DFT results

amorphous SiO2/predominantly crystalline HfO2 with an oxide layer of 50% calcium and 50% magnesium was studied in r2SCAN (remark: a learned potential made the glass), where its threshold shift equals -0.598 V, its added thickness equals 1.761 Å and its energy per cation from its crystalline oxide equals -0.307 eV.
P-4m2 Ga2AsP(112) [zincblende (110)] on top of Fd-3m silicon(110), lattice match 2 was studied in r2SCAN+rVV10, where its work of separation equals 2.69 J/m², its shortest distance across equals 2.29 Å and its interface dipole equals -0.21 eV.
Within r2SCAN with HSE06 band edges, cobalt monosilicide deposited on c-BN(110) (remark: this method failed its lab check) is found to have an electron barrier of 2.76 eV and a hole barrier of 3.02 eV.
the Si0.5Ge0.5/Ge(001) interface containing Na interstitials (0.78 x 10^14 cm^-2) was studied in r2SCAN (remark: the alloy is an ordered stand-in), where its segregation energy (from the interior of Ge) equals -0.06 eV and its segregation energy (from the interior of Si0.5Ge0.5) equals -0.05 eV.
BeCu on F-terminated diamond(001) was studied in r2SCAN with HSE06 band edges (remark: this method failed its lab check), where its electron barrier equals 1.72 eV and its hole barrier equals 3.58 eV.
Within r2SCAN+rVV10, silica(101) (α-cristobalite type) with an osmium(0001) overlayer is found to have a spacing of 2.32 Å.
Within r2SCAN with hybrid band edges, the 4H-SiC/B0.6Zn0.4O1.3 interface (remark: a learned potential made the glass; this method failed a lab check: barrier for electrons) is found to have an electron barrier of 0.87 eV.
Within r2SCAN+rVV10, Pm-3m LaMg(110) on top of P6_3mc indium nitride (11-20) is found to have a shortest distance across of 2.11 Å and an interface dipole of -1.21 eV.